BEEF-vdW on rescaled rev-vdW-DF2 geometries predicts that substitutional Sb on one Sc site 4.8 Å below the Sc-terminated ScSi(010) surface (setting with b > a > c) (remark: the same calculation in rev-vdW-DF2 missed its lab check on pure metals) has a ΔE_sub (Sb from SbH3(g) − 3/2 H2(g), Sc to Sc(s)) of 1.97 eV.
LAK on r²SCAN geometries gives an O atom (bonded to 4 In; 3.11 Å from the defect) at an O vacancy (charge +2; the missing O was bonded to 4 In; nearest metals In at 2.2 Å, In at 2.5 Å, In at 2.5 Å, In at 2.6 Å and In at 3.1 Å) in amorphous phase of In-Ga-Zn-O with 4:1:1 cation stoichiometry (remark: such values missed their lab check; a learned potential made the glass) an electric quadrupole coupling constant C_Q of the O-17 nucleus of 2.35 MHz.
r²SCAN ΔSCF gives an O atom (of a hydroxyl; neighbours Ga at 1.91 Å (which has 5 O), Ga at 1.91 Å (6 O); H at 0.971 Å; 0.97 Å from the defect) at interstitial H (charge +1; as a hydroxyl; nearest metals Ga at 2.3 Å, Ga at 2.4 Å, Ga at 2.7 Å, Ga at 2.9 Å and Ga at 3.1 Å) in amorphous Ga-Zn oxide (Ga:Zn = 5:1) (remark: a learned potential made the glass; without the cell's charged background, about 0.2 eV higher per unit of positive charge) an O 1s chemical shift in binding energy, referenced to the average of all O sites in the defect-free film of 1.04 eV.
transition-state theory on RPBE with r²SCAN+rVV10's prefactor predicts that a single Al adatom on Rh(100) (remark: the same calculation in r2SCAN+rVV10 missed its lab check on barriers; the prefactor is assumed, and may be tenfold off) has an adatom-surface atom exchange rate per path at 25 °C of 1.8e-06 s⁻¹, an adatom-surface atom exchange rate per path at 100 °C of 0.0098 s⁻¹, an adatom-surface atom exchange rate per path at 250 °C of 180 s⁻¹ and an adatom-surface atom exchange rate per path at 400 °C of 43000 s⁻¹.
rev-vdW-DF2 gives the reaction AlH(CH3)2* → AlH(CH3)* + CH3* on Al-terminated RuAl(100) precovered with 1.9 dmbd per nm² (1.61 nm² cell, dmbd: 2,3-dimethylbutadiene) an Al-C bond length in the transition state (breaking bond) of 3.64 Å, a ν_imag of the transition state (magnitude, slab frozen) of 249 cm^-1, a net Bader charge of the adsorbate at the transition state of -0.36 e and a ZPE correction to Ea,fwd of -0.06 eV.
DFT (r2SCAN) predicts that the H interstitial complexed with a F substitutional on O (H_i–F_O) in ordered Hf0.5Zr0.5O2 (space group Pc) (on the O sublattice with 1 Hf and 2 Zr neighbours, average bond length 2.11 Å, total magnetization 1 μB for q = +1 and 0 μB for q = 0, in a metastable structure at q = 0) (remark: one charge is never the lowest (negative U); such energies were too low in their lab check) has a vertical optical ionization energy, electron to the conduction band, initial charge state 0 of 1.32 eV.
rev-vdW-DF2 gives As on Mo's site in free-standing monolayer 2H-MoS2 (remark: such values missed their lab check) a (1-/2-) defect level above the top of the valence band of 2.34 eV, a (1-/2-) defect level below the bottom of the conduction band of -0.61 eV and an ε(-1/-2) vs. vacuum of -3.82 eV.
HISS gives a Zn-on-Ga antisite defect complexed with a Mg substitutional on Zn (Zn_Ga–Mg_Zn) in IGZO (InGaZnO4) (space group P2/m) (cation-ordered structure, total magnetic moment 1 μB for q = 0 and 0 μB for q = -1) (remark: such barriers missed their lab check, and real ones can be far lower) a classical barrier for electron capture at charge state 0 (configuration-coordinate diagram) of 0.45 eV, a non-radiative electron-capture barrier by Marcus theory, starting from charge state 0 of 0.61 eV and a hole capture barrier from Marcus theory (initial charge state -1) of 0.00 eV.
r²SCAN+rVV10 with HSE06 band edges predicts that W on Ga's site in GaAlSb2 (space group P-4m2) (an ordered alloy) has a zero-phonon line (ZPL) for hole capture at q = 0 of 0.68 eV, a Franck–Condon shift for hole capture at charge 0 of 0.06 eV and a luminescence band width at 300 K for capture of a hole by the defect with charge 0 of 0.13 eV.
HISS gives an O monovacancy close to the am-SiO2/beta-Ga2O3(-201) heterointerface (2.9 Å into β-Ga2O3 from interface 1, site bonded to 4 Ga) (remark: one site in one model; a metastable level in HSE06; the same calculation in HSE06 missed its lab check) a charge transition level (CTL) +1/0 with the β-Ga2O3 VBM set to zero of 3.17 eV and a charge transition level (CTL) 0/-1 with the β-Ga2O3 VBM set to zero of 5.06 eV.
a mean-field microkinetic model on RPBE//rev-vdW-DF2 (worse than guessing on published processes) predicts that thermal (plasma-free) ALD of W on W(110), WOCl4 + HCHO chemistry (doses: 10 Pa for 2 s then 100 Pa for 10 s, with 5 s purges) (remark: this model missed its lab check; saturation is unsure, as dense layers rebuild the surface; no growth of W, with solid WCl2 favoured; that may be false, as this functional puts deposition too far uphill) has a net W growth per cycle at 100 °C of 0.00 atoms/nm².
ωB97M-V//ωB97X-D3(BJ) gives the gas-phase ligand-exchange reaction SiHCl2CH2CH3 + Zn(C2H5)2 → SiHCl(CH2CH3)2 + Zn(C2H5)Cl (remark: not checked against measurements) an enthalpy barrier at 298 K with respect to the free reactants on the singlet potential energy surface of 85.9 kJ/mol.
HISS gives H_i near the a-Y2O3/a-SiO2 interface (3.7 Å from interface 1 in a-Y2O3, bonded to 1 O for q = +1 and to 3 Y for q = -1) (remark: one site in one model; shallow levels aren't counted; includes a wider rearrangement of the stack; its depth differs with its charge) a stable defect charge at EF − EV = 0, with EV that of a-Y2O3 of 1 e and a stable charge q with the Fermi energy at the amorphous Y2O3 conduction-band edge of -1 e.
PBEsol ΔSCF on r²SCAN geometries gives Al on Si's site next to F on O's site in ZrSiO4 (space group I41/amd) (charge 0, atom: O with 1 Al at 1.70 Å and 2 Zr at 2.05 to 2.22 Å, 1.7 Å from the defect) (remark: such values missed their lab check) an O 1s XPS chemical shift relative to the defect-free host of -0.70 eV.
RPBE on rescaled r²SCAN geometries gives brittle cleavage along a (111) sheet of Rh solutes occupying Ir lattice sites in iridium (Ir) (space group Fm-3m) (3.91 Rh atoms/nm² (1 per 4 primitive surface cells), charge-neutral supercell, cleaved between atomic layers 2.22 Å apart) (remark: not checked against measurements) a change in unrelaxed cleavage energy per Rh atom with respect to the pristine crystal of -0.01 eV, a maximum traction under rigid separation (estimated at the r2SCAN peak-traction opening) of 36.6 GPa and a relative change in peak traction compared with the pure crystal, estimated at the r2SCAN peak opening of -1.8 %.
PBEsol on r²SCAN geometries gives interstitial Y in amorphous Ni50Ta50 (starting positions at the largest voids, after relaxation, mean over sites) (remark: not checked against measurements; a learned potential made the glass) a solution energy with bulk yttrium as the reference state of 1.55 eV.
DD-r²SCAN gives an Os substitutional on Cd (Os_Cd) in cubic cadmium telluride (net magnetization 0 μB (q = +2), 1 μB (q = +1)) (remark: such values missed their lab check) a PL FWHM (0 K, electron capture, initial charge +2) of 0.11 eV and a luminescence band width at 0 K for capture of a hole by the defect with charge +1 of 0.12 eV.
r²SCAN with half a core hole gives an O atom (neighbours Ga at 1.84 Å (which has 4 O), Zn at 1.90 Å (4 O), Zn at 1.94 Å (4 O)) in amorphous GaZnO_x (Ga/Zn = 1/1) (quenched, defect-free, sample ID 8, 1 eV broadening applied, energy calibrant: measured ZnO peak) (remark: not checked against measurements; a learned potential made the glass) an O K-edge σ_abs at peak 1 of 2 of 1.46 Mb and a peak absorption cross section at the oxygen K edge (2nd peak out of 2) of 0.57 Mb.
r²SCAN on r²SCAN+rVV10 geometries gives a Cl atom (bonded to Hf; accepting an H bond from O) of intact adsorbed HfCp2Cl2 on hydroxylated m-HfO2(-111) with terminal and bridging OH coverages of 2.3 and 2.3 nm⁻² (adsorbate coverage of 0.76 per nm²) a ground-state partial charge on Cl from Bader analysis of -0.71 e, a final-state partial charge on Cl from Bader analysis, including the charge of the core hole of 0.02 e and a screening electrons gained by the adsorbate with the core hole (Bader count, which overstates charge transfer) of 0.11.
rev-vdW-DF2 predicts that an ordered monolayer of the amine C4H11N (R-NH2 → RNH2*, R = butyl) on clean Ag(111) single-crystal surface (Γ = 4.63 molecules nm⁻², 1/cell) has a number of tail bonds in the gauche conformation of 0 per cell, an average number of molecule–surface bonds of 1 per molecule and a bond length between the molecule's anchoring N atom and the substrate Ag of 2.49 Å.
DFT (r2SCAN) predicts that an O atom (bonded to 2 In and 2 Zn; to 2 In and 3 Zn without the defect; 3.54 Å from the defect) at interstitial H (charge +1; as a hydroxyl; nearest metals In at 2.4 Å, Zn at 2.5 Å, Zn at 2.6 Å, In at 2.6 Å and In at 2.6 Å) in amorphous phase of In-Ga-Zn-O with 3:1:1 cation stoichiometry (remark: such values missed their lab check; a learned potential made the glass) has an electric quadrupole coupling constant C_Q of the O-17 nucleus of 1.62 MHz and a quadrupolar asymmetry of 0.86.
LAK on r²SCAN geometries predicts that an O atom (bonded to 3 Ga; 2.44 Å from the defect) at an O vacancy (charge +2; the missing O was bonded to 3 Ga; nearest metals Ga at 1.4 Å, Ga at 2.0 Å, Ga at 2.3 Å, Ga at 2.7 Å and Ga at 3.3 Å) in am-Ga2O3 (remark: such values missed their lab check; a learned potential made the glass) has an electric quadrupole coupling constant C_Q of the O-17 nucleus of 5.89 MHz.
r²SCAN+rVV10 + harmonic transition-state theory on rescaled rev-vdW-DF2 geometries and vibrations gives C diffusion into the Ti(0001) surface (C areal density 1.9 nm⁻², from the energetically preferred site in the top 2.15 Å to that 2.15–4.3 Å below the surface) (remark: the same calculation in rev-vdW-DF2 missed its lab check; magnetic, but relaxed without spin; a whole plane shifted sideways, so it may depend on the slab's size) a log₁₀[k(200 °C)/s⁻¹] of -2.1, a log₁₀[k(300 °C)/s⁻¹] of 0.6 and a log₁₀[k(400 °C)/s⁻¹] of 2.4.
hybrid DFT (HSE06) predicts that Tc on Si's site in zinc-blende SiGe (space group F-43m) (an ordered alloy, charge 0, spin 1/2, about D2d symmetry, nucleus: Tc with 4 Ge at 2.42 to 2.43 Å, part of the defect and with the most spin) has an atomic spin population (Voronoi partitioning) of 1.082 electrons, a Ns↑ − Ns↓ in the atom's PAW sphere of 0.007 electrons, a p contribution to the site's PAW-sphere spin magnetisation of -0.004 electrons and a d-orbital spin population in the atom's PAW sphere of 0.891 electrons.
DD-PBE0 on HSE06 geometries gives a Nb substitutional on Ga (Nb_Ga) in wurtzite gallium(III) nitride (space group P6_3mc) (charge +1, spin 1/2, about C1 symmetry, nucleus: Ga with 4 N at 1.94 to 1.97 Å, 3.29 Å from the atom with the most spin) a ⁶⁹Ga quadrupole coupling constant of 8.93 MHz and an atomic spin population (Voronoi partitioning) of 0.011 electrons.
PBEsol with a finer k-mesh on r²SCAN+rVV10 geometries gives ferroelectric orthorhombic (Pca2_1) Hf0.5Zr0.5O2(001) sandwiched between short-circuited Ir(001) electrodes (film thickness 8 cation planes, chemically ordered alloy, face-centered cubic iridium strained in-plane to match the film, atomically sharp interfaces, single-domain state, P measured from cubic fluorite) (remark: the same calculation in r2SCAN+rVV10 missed its lab check; the electrode is strained by up to 7.4%; an electrode reconstructed; includes any change in the interface's bonding) a change in electron barrier height on polarisation reversal (pointing away from the electrode minus towards it) of -0.79 eV.
DFT (r2SCAN) predicts that Y at the Σ7 [-111] symmetric tilt boundary with a (321) boundary plane in bcc Mo (most open Mo substitutional site, solute coverage 1/0.93 nm⁻²) (remark: this method missed its lab check) has a ΔE_seg (bulk Mo substitutional reference, negative = exothermic segregation) of -1.86 eV.
r²SCAN molecular dynamics predicts that one impact of a neutral 25 eV H atom on clean (100) surface of TiN (normally incident, impact parameters 1.08 Å (N, at the top) and 1.12 Å (Ti, 0.2 Å below the top), 0 K, depth zero at the highest host atom, positive inward, negative outward) (remark: the total energy wasn't well conserved; one trajectory, not a mean; leaves out the loss to the electrons, which may be larger) has a slab kinetic energy at 0.1 fs of 0.00 eV, a slab kinetic energy at 1 fs of 0.00 eV, a slab kinetic energy at 1.9 fs of 0.01 eV, a slab kinetic energy at 2.8 fs of 0.01 eV, a slab kinetic energy at 3.8 fs of 0.03 eV and a slab kinetic energy at 4.8 fs of 0.08 eV.
rev-vdW-DF2 predicts that an ordered monolayer of the alcohol C4H10O (R-OH → RO* + ½ H2, R = butyl) on bare Al(111) (4.15 molecules per nm², 2 per cell) has a number of tail bonds in the gauche conformation of 0 per cell, an average number of molecule–surface bonds of 2.5 per molecule and an average O–Al bond length (molecule–surface) of 2.01 Å.
rev-vdW-DF2 gives the reaction CH3N(CH2)CH2* → CH3NCH2* + CH2* on Al/Cu-terminated θ-CuAl2(101) (remark: not checked against measurements) a ΔE_rxn (species adsorbed separately) of -0.29 eV.
r²SCAN with half a core hole gives an O atom (neighbours Ga at 1.83 Å (which has 4 O), Ga at 1.90 Å (5 O), Zn at 1.92 Å (4 O)) in amorphous In-Ga-Zn oxide (In:Ga:Zn = 1:2:1) (defect-free, quenched sample 5, 1 eV broadening, energy scale calibrated to ZnO's measured peak) (remark: not checked against measurements; a learned potential made the glass) an O K-edge σ_abs at peak 1 of 2 of 1.28 Mb and a peak absorption cross section at the oxygen K edge (2nd peak out of 2) of 0.52 Mb.
G0W0@ωB97X-D3(BJ)//ωB97X-D3(BJ) gives gaseous CrCp(OH) (name: (cyclopentadienyl)(hydroxo)chromium) (remark: not checked against measurements) an ionization energy of occupied level 7, counted from the highest, degenerate levels grouped of 10.9 eV, an ionization energy of occupied level 8, counted from the highest, degenerate levels grouped of 11.6 eV, an ionization energy of occupied level 9, counted from the highest, degenerate levels grouped of 13.3 eV, an ionization energy of occupied level 10, counted from the highest, degenerate levels grouped of 13.6 eV, an ionization energy of occupied level 11, counted from the highest, degenerate levels grouped of 14.0 eV and an ionization energy of occupied level 12, counted from the highest, degenerate levels grouped of 15.5 eV.